First-principles data

orthorhombic Cu3In in Pmmn
functional: PBEsol
formation energy per atom: 0.00 eV atom⁻¹

cubic Br6SnTl2 in Fm-3m
functional: r2SCAN
formation energy per atom: -1.02 eV atom⁻¹

tetragonal F4SrZn in I41/a
functional: SevenNet-l3i5 (machine-learned potential)
formation energy per atom: -3.17 eV atom⁻¹

trigonal Mo3NbSe7Te in P3m1
functional: r2SCAN+D3(BJ)
formation energy per atom: -0.74 eV atom⁻¹

tetragonal Al3HgIr4 in P4/mmm
functional: LDA
remark: doubtful: it includes the strain energy of another functional's geometry
formation energy per atom: -0.56 eV atom⁻¹

orthorhombic CrIrTe in Cmcm
functional: optB88-vdW
formation energy per atom: -0.16 eV atom⁻¹

Pb2SnSeTe2 in Immm
functional: PBEsol
formation energy per atom: -0.38 eV atom⁻¹

orthorhombic Co2IrNb in Amm2
functional: r2SCAN-L
remark: doubtful: it includes the strain energy of another functional's geometry
formation energy per atom: -0.27 eV atom⁻¹

Ni6Cu2Zn in Fmmm
functional: HSE06
remark: doubtful: the cell isn't fully relaxed
formation energy per atom: -0.04 eV atom⁻¹

monoclinic Ga2Ti5 in C2/m
functional: r2SCAN
formation energy per atom: -0.35 eV atom⁻¹

tetragonal ordered Mg0.25Cd0.5Zn0.25S in P-42m
functional: AM05
formation energy per atom: -0.88 eV atom⁻¹

Ti5Mo3C2N2 in C2
functional: r2SCAN
formation energy per atom: -0.82 eV atom⁻¹

AgPbSeF in P4/nmm
functional: TM
formation energy per atom: -1.11 eV atom⁻¹

cubic Ni4VY in F-43m
functional: PBEsol
remark: not the ground state
formation energy per atom: -0.16 eV atom⁻¹

rhombohedral BaPbRhSr in R3m
functional: r2SCAN
formation energy per atom: -0.39 eV atom⁻¹

tetragonal AgAu9In2 in I4/mmm, I4/mmm ordering, 56% unlike pairs
functional: r2SCAN
formation energy per atom: -0.10 eV atom⁻¹

tetragonal ordered Hf0.5Ti0.5CoGe2 in P4mm
functional: LDA
remark: doubtful: it includes the strain energy of another functional's geometry
formation energy per atom: -0.55 eV atom⁻¹

tetragonal ScSn4Ta2 in I4/mmm
functional: PET-MAD-S 1.6 (machine-learned potential)
formation energy per atom: 0.08 eV atom⁻¹

monoclinic Al2HfTi2Zn2 in Cm, Cm ordering, 50% unlike pairs
functional: PBEsol
formation energy per atom: -0.32 eV atom⁻¹

tetragonal Pb2Pd2Y in I4/mmm
functional: LDA
formation energy per atom: -0.36 eV atom⁻¹

ZrV2N in Cmmm
functional: r2SCAN
formation energy per atom: -0.85 eV atom⁻¹

HgGe3C2 in P3m1
functional: LDA
remark: doubtful: it includes the strain energy of another functional's geometry
formation energy per atom: 0.97 eV atom⁻¹

SrPb2Se3 in Immm
functional: PBEsol
formation energy per atom: -1.04 eV atom⁻¹

TiSnPtTe6 in Cm
functional: mBEEF
remark: doubtful: it includes the strain energy of another functional's geometry
formation energy per atom: -0.40 eV atom⁻¹

trigonal S3ScSi in P-31m
functional: SCAN+rVV10
formation energy per atom: -1.46 eV atom⁻¹

orthorhombic Cd4Se2SnTe3 in Imm2
functional: PBEsol
formation energy per atom: -0.35 eV atom⁻¹

CrMn2Al5 in I4/mmm
functional: r2SCAN
remark: doubtful
formation energy per atom: -0.25 eV atom⁻¹

monoclinic ordered MgGeP1.5As0.5 in C2
functional: PBEsol+D3
remark: doubtful: it includes the strain energy of another functional's geometry
formation energy per atom: -0.31 eV atom⁻¹

monoclinic CaSi4U in Cm
functional: SevenNet-0 (machine-learned potential)
remark: not the ground state
formation energy per atom: -0.35 eV atom⁻¹

C4H4GaI3N2 in P-1
functional: r2SCAN+rVV10
formation energy per atom: -0.27 eV atom⁻¹

tetragonal Au2Cu5Pt7W2 in I-42m
functional: WC
remark: doubtful: it includes the strain energy of another functional's geometry
formation energy per atom: -0.05 eV atom⁻¹

trigonal AlAs2Ga2P in P3m1
functional: MACE-MPA-0 (machine-learned potential)
formation energy per atom: -0.42 eV atom⁻¹